DFT results

[r2SCAN meta-GGA] monoclinic AuSn (P2_1/m) (remark: without LO-TO splitting): highest zone-center phonon = 138 cm-1
[PET-MAD-S 1.6 (machine-learned potential)] trigonal KLiCdSe2 (P3m1) (remark: without LO-TO splitting): highest zone-center phonon = 304 cm-1
[DFT (PBEsol)] cubic Hf4Au4InGa3 (P-43m), at 3 GPa (remark: without LO-TO splitting): highest zone-center phonon = 203 cm-1
[DFT (PBEsol)] tetragonal TaMo2Pt (P4_2/mmc) (remark: without LO-TO splitting): highest zone-center phonon = 269 cm-1
[PET-OMat-S+D3(BJ) (machine-learned potential)] Cd4Zn3S5Te2 (R3m), +1% biaxial strain in the (0001) plane, other dimensions held (remark: without LO-TO splitting): highest zone-center phonon = 315 cm-1
[DFT (PBEsol)] A15 V3Si, +1.6% uniaxial strain along [111], other dimensions held (remark: without LO-TO splitting): highest zone-center phonon = 353 cm-1
[DFT (PBEsol)] rhombohedral AgRhSe2 (R3m) (remark: without LO-TO splitting): highest zone-center phonon = 230 cm-1
[SevenNet-l3i5 (machine-learned potential)] rhombohedral ZnSnCl6 (R-3), on the lattice of CdSnCl6 (remark: without LO-TO splitting): highest zone-center phonon = 272 cm-1
[BEEF-vdW] tetragonal ordered In0.5Ga0.5Te (I4/mcm) (remark: without LO-TO splitting): highest zone-center phonon = 214 cm-1
[r2SCAN meta-GGA] cubic perovskite BaFeO3, at 1.5 GPa (remark: without LO-TO splitting): highest zone-center phonon = 455 cm-1
[DFT (PBEsol)] tetragonal BaLaNiO4 (I4mm) (remark: without LO-TO splitting): highest zone-center phonon = 530 cm-1
[r2SCAN meta-GGA] tetragonal AuNi2Zn (I-4m2) (remark: without LO-TO splitting): highest zone-center phonon = 229 cm-1